First-principles data

| Formula | Space group | System | Functional | Remark | Result |
|---|---|---|---|---|---|
| Au3Ca2Si | R-3m | - | MS2 | - | electronic density of states near the Fermi level (within about 0.2 eV) 0.365 states/eV per atom |
| CoH2Ti2 | I4/mmm | - | MS-PBEl | - | electronic density of states near the Fermi level (within about 0.2 eV) 0.527 states/eV per atom; spin polarisation of the electronic states near the Fermi level 51.86 %; largest single-site spin moment (m_max) 1.302 μ_B |
| Lu2BiTe | R-3m | - | WC | - | electronic density of states near the Fermi level (within about 0.2 eV) 0.400 states/eV per atom; average Fermi velocity 6.468 10⁵ m/s |
| InPtRhZn | Pmmm | - | BLYP | - | electronic density of states near the Fermi level (within about 0.2 eV) 0.281 states/eV per atom; average Fermi velocity 5.894 10⁵ m/s |
| GeMoP3Ta3 | Amm2 | - | DFT-PBEsol | - | electronic density of states near the Fermi level (within about 0.2 eV) 0.239 states/eV per atom; polycrystalline shear modulus in the Voigt-Reuss-Hill approximation 116.8 GPa; isotropic Young's modulus in the Voigt–Reuss–Hill (VRH) scheme 294.8 GPa; Poisson's ratio (Voigt–Reuss–Hill average) 0.262; aggregate compressional wave velocity VP 5.800 km s⁻¹; polycrystalline transverse sound velocity 3.296 km s⁻¹ |
| Al2C3Ta | P-3m1 | (10-10) in-plane biaxial strain of -2% | DFT-HSE06 | - | electronic density of states near the Fermi level (within about 0.2 eV) 0.207 states/eV per atom; total energy per atom referenced to zero strain 12.07 meV/atom; average in-plane normal stress (+ tensile, − compressive) -10.33 GPa |
| SrPdAg4 | P-6m2 | - | MS-PBEl | - | electronic density of states near the Fermi level (within about 0.2 eV) 0.279 states/eV per atom |
| Al2Ga2N3Sb | Cmm2 | - | DFT-r2SCAN | - | electronic density of states near the Fermi level (within about 0.2 eV) 0.290 states/eV per atom; polycrystalline shear modulus in the Voigt-Reuss-Hill approximation 52.81 GPa; isotropic Young's modulus in the Voigt–Reuss–Hill (VRH) scheme 139.2 GPa; Poisson's ratio (Voigt–Reuss–Hill average) 0.318; aggregate compressional wave velocity VP 6.232 km s⁻¹; polycrystalline transverse sound velocity 3.220 km s⁻¹ |
| laitakarite (Bi4SSe2) | - | at 1.5 gigapascals | HSE06+D3(BJ) | - | electronic density of states near the Fermi level (within about 0.2 eV) 0.061 states/eV per atom |
| NiAs-type scandium monotelluride | - | uniaxial strain ∥ [11-20]: -1.5% | optB86b-vdW | - | electronic density of states near the Fermi level (within about 0.2 eV) 0.849 states/eV per atom; average Fermi velocity 2.878 10⁵ m/s |
| BaPdSi2Sn | I4mm | +1.5% shear deformation between [001] and [110] | LAK | - | electronic density of states near the Fermi level (within about 0.2 eV) 0.347 states/eV per atom |
| C2Ge5Sn | R3m | - | TPSS | - | electronic density of states near the Fermi level (within about 0.2 eV) 0.091 states/eV per atom |
| CNNbTi | R-3m | - | DFT-r2SCAN | - | electronic density of states near the Fermi level (within about 0.2 eV) 0.337 states/eV per atom |
| BaLu3 | P4/mmm | same cell size and shape as BaLa3 | LAK | - | electronic density of states near the Fermi level (within about 0.2 eV) 1.918 states/eV per atom; average Fermi velocity 1.704 10⁵ m/s |
| F6HgTl | P-1 | - | rVV10 | - | electronic density of states near the Fermi level (within about 0.2 eV) 0.622 states/eV per atom; polycrystalline shear modulus in the Voigt-Reuss-Hill approximation 9.20 GPa; isotropic Young's modulus in the Voigt–Reuss–Hill (VRH) scheme 25.06 GPa; Poisson's ratio (Voigt–Reuss–Hill average) 0.361 |
| Ag3Pt4 | I4/mmm | - | DFT-HSE06 | - | electronic density of states near the Fermi level (within about 0.2 eV) 0.509 states/eV per atom |
| CaSn2Y | P4/mmm | - | r2SCAN-L | - | electronic density of states near the Fermi level (within about 0.2 eV) 0.580 states/eV per atom; average Fermi velocity 6.533 10⁵ m/s |
| AlFe2Si | P4/mmm | (100) in-plane biaxial strain of -1.2% | DFT (LDA) | - | electronic density of states near the Fermi level (within about 0.2 eV) 0.824 states/eV per atom; average Fermi velocity 2.946 10⁵ m/s; total energy per atom referenced to zero strain 3.902 meV/atom; average in-plane normal stress (+ tensile, − compressive) -5.247 GPa |
| Bi2Te3-type indium(III) telluride | R-3m | uniaxial strain ∥ [0001]: -2.4% | HSE06+D3(BJ) | - | electronic density of states near the Fermi level (within about 0.2 eV) 0.164 states/eV per atom; total energy per atom referenced to zero strain 2.435 meV/atom; applied uniaxial stress (σ > 0 for tension) -1.132 GPa |
| PdSe4Te | C2/m | - | DFT (LDA) | - | electronic density of states near the Fermi level (within about 0.2 eV) 0.315 states/eV per atom |
| PtIr2Cu3 | P-6m2 | +2.25% biaxial strain in the (0001) plane, other dimensions held | rev-vdW-DF2 | - | electronic density of states near the Fermi level (within about 0.2 eV) 1.209 states/eV per atom; total energy per atom referenced to zero strain 23.08 meV/atom; average in-plane normal stress (+ tensile, − compressive) 11.41 GPa |
| AsBaF | Cmcm | (001) in-plane biaxial strain of -2% | DFT-HSE06 | doubtful | electronic density of states near the Fermi level (within about 0.2 eV) 0.150 states/eV per atom |
| antiperovskite Co3CuN | - | - | PBEsol+SOC | - | electronic density of states near the Fermi level (within about 0.2 eV) 1.289 states/eV per atom; largest single-site spin moment (m_max) 1.321 μ_B; magnitude of the largest atomic orbital magnetic moment 0.116 μ_B |
| InAuAs2 | P2/m | - | optB88-vdW | - | electronic density of states near the Fermi level (within about 0.2 eV) 0.410 states/eV per atom |